{"compound": "rhombohedral ZnSiAsSb", "space_group": "R3m, #160", "system": "+1% biaxial strain in the (0001) plane", "method": "DFT-PBE", "cell parameter a [Å]": 4.213, "lattice parameter c [Å]": 20.30, "volumetric mass density [g/cm³]": 4.631, "average nearest-neighbor distance ⟨d_NN⟩ [Å]": 2.532, "min. As–1NN distance [Å]": 2.503, "longest As–X distance (X = first-shell neighbor) [Å]": 2.581}
{"compound": "rhombohedral BaAl2ZrO6", "space_group": "R32, #155", "method": "PET-OMAD-S (machine-learned potential)", "remark": "without LO-TO splitting", "top zone-centre optical mode [cm^-1]": 744}
{"compound": "tetragonal ZrV2N3", "space_group": "I4/mmm, #139", "method": "SevenNet-0 (machine-learned potential)", "lowest ω_opt(Γ) (< 0 if imaginary) [cm^-1]": 69.35}
{"compound": "rutile TiO2", "space_group": "P42/mnm", "system": "-1.5% biaxial strain in the (100) plane", "method": "PBE0", "calculated E_g [eV]": 4.17, "measured": "unstrained TiO2 (rutile, P42/mnm): band gap 3.02 eV (direct)"}
{"compound": "rhombohedral Mg2SnGeO6", "space_group": "R3, #146", "system": "on the lattice of Mg2TiGeO6", "method": "DFT-PBE", "average nearest-neighbor distance ⟨d_NN⟩ [Å]": 1.948, "average distance from the Sn site to its 6 nearest neighbors [Å]": 2.072}
{"compound": "trigonal WVS2Te2", "space_group": "P3m1, #156", "method": "r²SCAN+rVV10", "electronic DOS g(E_F) [states/eV per atom]": 0.187, "near-E_F spin polarization [%]": -50.27, "highest spin moment of any atom [μ_B]": 0.831}
{"compound": "orthorhombic ordered W0.5Mo0.5", "space_group": "Cmmm, #65", "system": "+2.4% biaxial strain in the (100) plane", "method": "CHGNet 0.3.0 (machine-learned potential)", "E_strain [meV atom⁻¹]": 13.46, "average in-plane stress (σ_xx + σ_yy)/2 (tensile > 0) [GPa]": 5.281}
{"compound": "Cs2LiCr3F12", "space_group": "R-3m", "method": "PBE+U", "magnetization M [μ_B/atom]": 0.50}
{"compound": "Hf2CrN3", "space_group": "P-3m1", "system": "+4.5% biaxial strain in the (0001) plane", "method": "DFT-PBE", "remark": "doubtful", "near-E_F spin polarization [%]": -12.71}
{"compound": "trigonal In3PAs2", "space_group": "P3m1, #156", "system": "+1% uniaxial strain along [0001]", "method": "DFT-PBE", "cell parameter a [Å]": 4.312, "lattice parameter c [Å]": 10.70, "volumetric mass density [g/cm³]": 5.062, "average nearest-neighbor distance ⟨d_NN⟩ [Å]": 2.635, "min. As–1NN distance [Å]": 2.663, "longest As–X distance (X = first-shell neighbor) [Å]": 2.692}
{"compound": "monoclinic W2Mo2S3Te5", "space_group": "Pm, #6", "system": "+1.5% uniaxial strain along [100]", "method": "r²SCAN+D3(BJ)", "longest W–X distance (X = first-shell neighbor) [Å]": 2.738, "average Poisson strain [%]": -0.298}
{"compound": "trigonal GaSc2N3", "space_group": "P3m1, #156", "method": "PET-MAD-S 1.6 (machine-learned potential)", "polycrystalline shear modulus in the Voigt-Reuss-Hill approximation [GPa]": 41.47, "Hill Young's modulus E_H [GPa]": 112.2, "elastic constant C11 [GPa]": 235.9, "elastic constant C12 [GPa]": 124.0, "elastic constant C13 [GPa]": 126.6, "elastic constant C33 [GPa]": 111.0}
{"compound": "monoclinic PbCdS2", "space_group": "Cm, #8", "method": "DFT-PBEsol", "volume [Å³/atom]": 22.6}
{"compound": "InGaP2", "space_group": "P3m1", "system": "at 6 GPa", "method": "DFT-PBE", "volume [Å³/atom]": 21.9}
{"compound": "tetragonal Pb2RuSnO6", "space_group": "P4/mmm, #123", "method": "SevenNet-0 (machine-learned potential)", "lowest ω_opt(Γ) (< 0 if imaginary) [cm^-1]": -124.5}
{"compound": "tetragonal SbSe3", "space_group": "P4/mmm, #123", "system": "+5.4% shear strain between [001] and [100]", "method": "DFT-PBEsol", "D(E) averaged from about 0.2 eV below to about 0.2 eV above E_F [states/eV per atom]": 0.559, "E_strain [meV atom⁻¹]": 2.173, "shear stress τ [GPa]": 0.530}
{"compound": "trigonal In3GaSe2S2", "space_group": "P3m1, #156", "system": "at 1.5 GPa", "method": "PBE+D3(BJ)", "remark": "without LO-TO splitting", "top zone-centre optical mode [cm^-1]": 291}
{"compound": "hexagonal Hf2TaNbN4", "space_group": "P-6m2, #187", "system": "P-6m2 order with 20% unlike pairs", "method": "DFT (r2SCAN)", "volumetric mass density [g/cm³]": 12.90, "average nearest-neighbor distance ⟨d_NN⟩ [Å]": 2.218, "cell parameter a [Å]": 3.040, "lattice parameter c [Å]": 22.09}
{"compound": "RuPtPdNi", "space_group": "Pmmm", "system": "+4.5% shear strain between [001] and [010]", "method": "DFT-PBE", "remark": "doubtful", "average Fermi velocity [10⁵ m/s]": 2.967}
{"compound": "rhombohedral BiRuO3", "space_group": "R3c, #161", "system": "+1.5% uniaxial strain along [0001]", "method": "r²SCAN+rVV10", "D(E) averaged from about 0.2 eV below to about 0.2 eV above E_F [states/eV per atom]": 0.663}
{"compound": "tetragonal TiPdSi2", "space_group": "P4/mmm, #123", "method": "DFT (r2SCAN)", "D(E) averaged from about 0.2 eV below to about 0.2 eV above E_F [states/eV per atom]": 0.465, "average Fermi velocity [10⁵ m/s]": 4.693}
{"compound": "rhombohedral RbNdTe2", "space_group": "R-3m, #166", "system": "on the lattice of KNdTe2", "method": "DFT-PBEsol", "magnetization M [μ_B/atom]": 0.75}
{"compound": "cubic RuSi2", "space_group": "Fm-3m, #225", "method": "DFT-PBE", "cell parameter a [Å]": 5.679, "volumetric mass density [g/cm³]": 5.701, "average nearest-neighbor distance ⟨d_NN⟩ [Å]": 2.459}
{"compound": "Na4Br3Cl", "space_group": "Pm-3m", "system": "at 1.5 GPa", "method": "DFT-PBEsol", "volume [Å³/atom]": 23.7}